Computed values

formula, space group, functional, result
Sn2OS3, P21/m, r²SCAN+rVV10, net moment 0.00 μB/atom
AlNbMoO7, P2/c, r²SCAN+rVV10, volume 10.8 Å³/atom